Simulation summary

Task: estimate the r2SCAN+rVV10 result for adsorbed acetic acid on the bare (111) surface of nickel (coverage 1.20 × 10¹⁴ cm⁻², molecular state).
Answer: closest bonding distance of adsorbate O to surface Ni 1.99 angstrom, largest Δd(C-O) on adsorption -0.043 angstrom, largest Δd(O-H) on adsorption 0.036 angstrom and largest C-C bond length change upon adsorption -0.006 angstrom